At the HSE06 ΔSCF on r2SCAN geometries level, a Ga atom (with a share of the trapped electrons; neighbours O at 1.86, 1.87 and 1.99 Å; nearest metal Zn at 2.34 Å; 3.66 Å from the defect) at interstitial H (charge -1; as a hydroxyl; nearest metals Zn at 2.4 Å, Zn at 2.5 Å, Zn at 2.6 Å, In at 2.6 Å and Ga at 2.8 Å) in amorphous InGaZnO4 (remark: not checked against measurements; a learned potential made the glass; it may ionize in a larger cell; metals trap two of the electrons, and in HSE06 such forms are almost never as stable as charge +1; without the cell's charged background, about 0.2 eV higher per unit of positive charge) shows a core-level Ga 2p binding-energy shift (relative to its element's mean in the defect-free film) of -0.80 eV.